Computed values

r2SCAN+rVV10 run on InGa₂As₃ (indium gallium arsenide) (Cc), small hole polaron (remark: no self-trapped carrier was found) finished: self-trapping energy EST = 0.00 eV
DFT (r2SCAN) run on Tb3CuSiSe7 (P63), self-trapped hole (remark: no self-trapped carrier was found) finished: self-trapping energy EST = 0.00 eV
r2SCAN+rVV10 run on ordered Mg₀.₂₅Cd₀.₇₅Se (P4̄3m), excess electron self-trapped as a small polaron (remark: no self-trapped carrier was found) finished: self-trapping energy EST = 0.00 eV
DFT (r2SCAN) run on delafossite AgRhO₂ (R3̄m), excess electron self-trapped as a small polaron (remark: no self-trapped carrier was found) finished: self-trapping energy EST = 0.00 eV